{"formula": "rhombohedral GaInO4Zn", "sg": "R3m", "case": "(11-20) face, 6.6 Å film", "xc": "DFT-LDA", "electron affinity [eV]": 4.93}
{"formula": "GaTe", "case": "neutral Ga vacancy in a sheet, under +2.4% of biaxial strain in its plane, 36-atom cell", "xc": "HSE", "remark": "doubtful", "electron affinity [eV]": 5.45}
{"formula": "hexagonal GeO2", "case": "(0001) face, 15.2 Å film", "xc": "HSE06@PBE", "electron affinity [eV]": 4.39}
{"formula": "O3-type CrNaS2", "case": "(11-20) face, 7.1 Å film", "xc": "BLYP", "electron affinity [eV]": 3.58}
{"formula": "orthorhombic As2BaCa2", "sg": "Cmc21", "case": "(100) face, 6.9 Å film", "xc": "WC", "electron affinity [eV]": 2.67}
{"formula": "orthorhombic HfO2", "sg": "Pca21", "case": "(100) face, 7.8 Å film", "xc": "r2SCAN+rVV10", "electron affinity [eV]": 2.99, "expt.": "HfO2 (phase not stated): electron affinity 2.7 eV"}
{"formula": "O4SiTh", "case": "slab cut parallel to the (110) plane, about 13 Å thick, with S for the outermost O", "xc": "HSE", "electron affinity [eV]": 3.23}
{"formula": "monoclinic GeN4Si2", "sg": "P21/m", "case": "(001) face, 13.6 Å film", "xc": "RPBE+D3", "electron affinity [eV]": 4.24}